Simulation summary

At the ωB97M-V//r2SCAN+rVV10 with a CCSD(T) cluster correction level, the ligand transfer F* + SnCl4 → Cl* + SnFCl3, which hands Cl to a top Si atom (originally bonded to 3 O and 1 F) on α-cristobalite SiO₂(101) slab with a surface concentration of 4.9 F atoms per nm² (A = 1.63 nm² per surface cell) (remark: not checked against measurements) shows a binding energy of the reactant on the surface before reaction (negative if bound) of -0.37 eV, an E_rxn, isolated reactants to isolated products of 0.92 eV, an energy of the adsorbed products relative to the separated reactants, before desorption of 0.47 eV and a desorption energy (E_des) of the gas-phase product of 0.46 eV.